Crystal, Symmetry, Case, Method, Remark, Result
bare TiN(100), -, "inhibitor layer of isopropanol (bound by iPrOH → C3H7O* + ½ H2), 1.78 nm² cell, 0.6 molecules per nm²", r2SCAN+rVV10, its electronic state is in doubt, mean O-Ti bond length to the surface 1.83 Å; mean Bader charge of the largest adsorbed fragment of a molecule -0.61 e; change in surface dipole moment per simulation cell from the uninhibited surface (positive when its positive end faces outward) 0.02 e Å
polar orthorhombic (Pca21) ZrO2 with Sc on 3.12% of the cation sites and V on 3.12% of the cation sites, -, "stress-free, one quasi-random Zr30ScVO64 cell", DFT-HSE06, not checked against measurements, theoretical bandgap energy (counting any defect levels) 3.48 eV
amorphous In-Ga-Zn oxide (In:Ga:Zn = 2:2:1), -, "Ga atom (bonded to 5 O at 1.87 to 2.08 Å), defect-free, quenched sample 5", LAK on r2SCAN geometries, such values missed their lab check; a learned potential made the glass, ⁷¹Ga NMR quadrupolar coupling parameter C_Q -25.9 MHz
monoclinic ordered Hf₀.₅Zr₀.₅O₂, Pc, "vacant Hf site, polar orthorhombic polymorph, (001) planes occupied alternately by hafnium and zirconium, defect with net charge -1, electron spin 1/2 and symmetry close to C1", DD-PBE0 on HSE06 geometries, the state is in doubt, combined contribution of all hafnium atoms to the net spin magnetisation 0.01 electrons; combined contribution of all oxygen atoms to the net spin magnetisation 0.99 electrons; combined contribution of all zirconium atoms to the net spin magnetisation 0.00 electrons